Computed values

According to r2SCAN, monoclinic Na$_2$SnZrSe$_3$S (Pm, monoclinic) has a maximum zone-centre phonon frequency ω$_{max}$ of the modelled cell of 252.6 cm-1 and a mixing enthalpy with respect to P2/m Na$_2$SnZrSe$_4$ and P2/m Na$_2$SnZrS$_4$ of 2.014 meV/atom.
At the MACE-MPA-0 (machine-learned potential) level, orthorhombic Au-Sn-Bi compound Au$_3$SnBi$_2$ (Fmmm, orthorhombic) shows a maximum zone-centre phonon frequency ω$_{max}$ of the modelled cell of 113.9 cm-1.
According to HSE06, Hg3Mg3ZnSe7 (R3) has a maximum zone-centre phonon frequency ω$_{max}$ of the modelled cell of 282.7 cm-1 and a mixing enthalpy with respect to R3 Hg$_3$Zn$_4$Se$_7$ and R3 Hg$_3$Mg$_4$Se$_7$ of 1.545 meV/atom.
According to r2SCAN, monoclinic PbSnSeS (C2/m, monoclinic) has a maximum zone-centre phonon frequency ω$_{max}$ of the modelled cell of 198.1 cm-1.
According to PBEsol, SiGeO4 (I-4) has a maximum zone-centre phonon frequency ω$_{max}$ of the modelled cell of 1072 cm-1 and a mixing enthalpy with respect to I$\bar{4}$2d SiO$_2$ and I$\bar{4}$2d GeO$_2$ of 12.08 meV/atom.
At the MACE-MPA-0 (machine-learned potential) level, Li3Ag3Sb2O8 (R3) shows a maximum zone-centre phonon frequency ω$_{max}$ of the modelled cell of 694.0 cm-1.
At the PBEsol level, monoclinic ordered LiIn$_{0.5}$Al$_{0.5}$SeS (C2, monoclinic) shows a maximum zone-centre phonon frequency ω$_{max}$ of the modelled cell of 440.4 cm-1 and a mixing enthalpy with respect to I$\bar{4}$2m Li$_2$InAlSe$_4$ and I$\bar{4}$2m Li$_2$InAlS$_4$ of 1.546 meV/atom.
At the PBEsol level, orthorhombic strontium titanium oxide SrTiO$_3$ (Imma, orthorhombic) shows a maximum zone-centre phonon frequency ω$_{max}$ of the modelled cell of 820.9 cm-1.
According to PBEsol, tetragonal Ba$_2$CaSiO$_5$ (P$\bar{4}$2m, tetragonal) has a maximum zone-centre phonon frequency ω$_{max}$ of the modelled cell of 860.0 cm-1.
At the PET-MAD-S 1.6 (machine-learned potential) level, monoclinic lutetium sulfide Lu$_2$S$_3$ (P2$_1$/m, monoclinic) shows a maximum zone-centre phonon frequency ω$_{max}$ of the modelled cell of 323.4 cm-1.
At the r2SCAN level, orthorhombic Cs$_3$Rb$_3$Zn$_2$HgTe$_3$ (Imm2, orthorhombic) shows a maximum zone-centre phonon frequency ω$_{max}$ of the modelled cell of 79.30 cm-1 and a mixing enthalpy with respect to F$\bar{4}$3m CsRbHgTe and F$\bar{4}$3m CsRbZnTe of 0.002 meV/atom.
At the r²SCAN+rVV10 level, monoclinic ordered SnSe$_{0.25}$S$_{0.75}$ (Cm, monoclinic) shows a maximum zone-centre phonon frequency ω$_{max}$ of the modelled cell of 245.5 cm-1 and a mixing enthalpy with respect to P21/m SnS and P21/m SnSe of 3.207 meV/atom.
According to r²SCAN+D4, BaSrCaB2O6 (Cm) has a maximum zone-centre phonon frequency ω$_{max}$ of the modelled cell of 1255 cm-1 and a mixing enthalpy with respect to C2/m Ba$_2$CaB$_2$O$_6$ and C2/m Sr$_2$CaB$_2$O$_6$ of 10.28 meV/atom.
According to HSE06, monoclinic YInSi$_2$O$_7$ (C2, monoclinic) has a maximum zone-centre phonon frequency ω$_{max}$ of the modelled cell of 1090 cm-1.
At the PBEsol level, monoclinic BaSrTiSeS$_3$ (P2$_1$, monoclinic) shows a maximum zone-centre phonon frequency ω$_{max}$ of the modelled cell of 466.4 cm-1.
At the HSE06 level, monoclinic calcium niobium vanadium oxide Ca$_3$NbVO$_8$ (Cm, monoclinic) shows a maximum zone-centre phonon frequency ω$_{max}$ of the modelled cell of 934.2 cm-1.
According to PBEsol, trigonal potassium lithium cadmium oxide KLiCdO$_2$ (P3m1, trigonal) has a maximum zone-centre phonon frequency ω$_{max}$ of the modelled cell of 498.8 cm-1.
At the r2SCAN level, tetragonal Nb-Co-Ga-Bi compound Nb$_2$Co$_2$GaBi (I$\bar{4}$2d, tetragonal) shows a maximum zone-centre phonon frequency ω$_{max}$ of the modelled cell of 287.8 cm-1.
At the r2SCAN level, triclinic lithium vanadium sulfide LiVS$_3$ (P1, triclinic) shows a maximum zone-centre phonon frequency ω$_{max}$ of the modelled cell of 555.2 cm-1.
At the HSE06 level, MgCdGe2P3As (P1) shows a maximum zone-centre phonon frequency ω$_{max}$ of the modelled cell of 385.9 cm-1 and a mixing enthalpy with respect to C2 Cd$_2$Ge$_2$P$_3$As and C2 Mg$_2$Ge$_2$P$_3$As of -1.971 meV/atom.
According to PBEsol, monoclinic scandium indium oxide Sc$_7$InO$_{12}$ (Pm, monoclinic) has a maximum zone-centre phonon frequency ω$_{max}$ of the modelled cell of 661.6 cm-1.
According to HSE06, rhombohedral lithium silver tantalum oxide LiAgTa$_2$O$_6$ (R3, rhombohedral) has a maximum zone-centre phonon frequency ω$_{max}$ of the modelled cell of 942.5 cm-1 and a mixing enthalpy with respect to R3c LiTaO$_3$ and R3c AgTaO$_3$ of 26.17 meV/atom.
At the SevenNet-0 (machine-learned potential) level, Sc3GeC (Pm-3m) shows a maximum zone-centre phonon frequency ω$_{max}$ of the modelled cell of 567.6 cm-1.
According to PBEsol, orthorhombic strontium indium oxide SrIn$_2$O$_4$ (Cmcm, orthorhombic) has a maximum zone-centre phonon frequency ω$_{max}$ of the modelled cell of 605.9 cm-1.